Calculated properties

[a mean-field microkinetic model on optB88-vdW//rev-vdW-DF2 (worse than guessing on published processes)] Pt deposition on the (111) face of Pt via thermal ALD half-cycles of Pt(acac)2 and SiH(CH3)3, doses: 10 Pa for 2 s then 100 Pa for 10 s, with 5 s purges, acac: acetylacetonate (remark: this model missed its lab check; the model has no sink for the precursor's carbon, so any that stays limits growth; saturation is unsure, as dense layers rebuild the surface; no growth of Pt, with solid C favoured; that may be false, as this functional puts deposition too far uphill): net growth per cycle of platinum at a deposition temperature of 100 °C = 0.00 atoms/nm², net growth per cycle of platinum at a deposition temperature of 200 °C = 0.00 atoms/nm², net growth per cycle of platinum at a deposition temperature of 300 °C = 0.12 atoms/nm²
[a mean-field microkinetic model on r²SCAN+rVV10//rev-vdW-DF2 (worse than guessing on published processes)] Pt(CH2CHCH2)2–purge–Si2H6–purge sequence for thermal ALD of PtSi on the Si-terminated PtSi(011) substrate (lattice constants b < a < c), doses: 10 Pa for 2 s then 100 Pa for 10 s, with 5 s purges (remark: this model missed its lab check; growth from the precursor alone may be false; the model has no sink for the precursor's carbon, so any that stays limits growth; saturation is unsure, as dense layers rebuild the surface; self-limited growth): net growth per cycle of platinum at a deposition temperature of 200 °C = 0.68 atoms/nm², net growth per cycle of silicon at a deposition temperature of 200 °C = 0.67 atoms/nm²